First-principles data

- Tl$_{2}$Cu$_{2}$S$_{3}$ (#62): r²SCAN occupied S 3p band center relative to the valence band maximum -3.69 eV
- In$_{3}$PaSn$_{2}$Te$_{6}$ (#12): r2SCAN+rVV10 occupied Te 5p band center relative to the valence band maximum -2.81 eV
- Ba$_{3}$Si$_{2}$As$_{4}$ (#15): r2SCAN+rVV10 occupied As 4p band center relative to the valence band maximum -1.93 eV
- Ra2Ag5CmS6 (C2/m): r²SCAN occupied S 3p band center relative to the valence band maximum -2.57 eV
- K$_{2}$ThGeTe$_{4}$ (#10): r2SCAN+rVV10 occupied Ge 4s band center relative to the valence band maximum -6.47 eV, number of electrons in occupied 4p states per Ge atom 2.0, number of electrons in occupied 5s states per Te atom 1.7, occupied Te 5s band center relative to the valence band maximum -10.13 eV, number of electrons in occupied 5p states per Te atom 4.6, occupied Te 5p band center relative to the valence band maximum -1.59 eV
- Ba$_{3}$CeVS$_{6}$ (#167): r2SCAN+rVV10 occupied V 3d band center relative to the valence band maximum -1.40 eV, number of electrons in occupied 3p states per S atom 5.0, occupied S 3p band center relative to the valence band maximum -2.75 eV
- Sb2TeSe2 (Pnma): r2SCAN+rVV10 occupied Te 5p band center relative to the valence band maximum -2.31 eV, number of electrons in occupied 4p states per Se atom 4.5, occupied Se 4p band center relative to the valence band maximum -3.01 eV
- BaAg$_{2}$SiSe$_{2}$S$_{2}$ (#5): r2SCAN+rVV10 occupied Se 4p band center relative to the valence band maximum -3.48 eV, number of electrons in occupied 3p states per S atom 4.9, occupied S 3p band center relative to the valence band maximum -3.93 eV
- PaSeBr$_{2}$ (#11): r2SCAN+rVV10 occupied Br 4p band center relative to the valence band maximum -3.51 eV
- AgMnScBr6 (P-31c): r2SCAN+U+rVV10 occupied Br 4p band center relative to the valence band maximum -2.35 eV
- Pb$_{3}$AtBr$_{5}$ (#12): r2SCAN+rVV10 occupied Br 4p band center relative to the valence band maximum -2.00 eV
- Ba$_{2}$MgUTe$_{5}$ (#36): r2SCAN+rVV10 occupied Te 5s band center relative to the valence band maximum -10.46 eV, number of electrons in occupied 5p states per Te atom 4.9, occupied Te 5p band center relative to the valence band maximum -2.05 eV